Compound & Space group & Theory & Bulk elastic modulus [GPa] \\
\hline
NiW$_{2}$TiSi$_{4}$ & Pm, monoclinic & GGA-PBEsol & 203 \\
MgCaGe & P$\bar{6}$2m, hexagonal & GGA-PBEsol & 51 \\
CuLa$_{2}$P$_{2}$O & C2/m, monoclinic & MACE-MPA-0 (machine-learned potential) & 89 \\
Sn$_{5}$Pt$_{2}$ & R$\bar{3}$m, rhombohedral & GGA-PBEsol & 90 \\
Al5InNP3As2 & Pm & PET-OMAD-S (machine-learned potential) & 80 \\
NaPb4Ta3O12 & Im-3m & MACE-MPA-0 (machine-learned potential) & 135 \\
Ga$_{3}$Co$_{12}$Ir & P4/mmm, tetragonal & SevenNet-0 (machine-learned potential) & 186 \\
AlRh$_{3}$Gd$_{2}$ & R$\bar{3}$m, rhombohedral & r²SCAN & 134 \\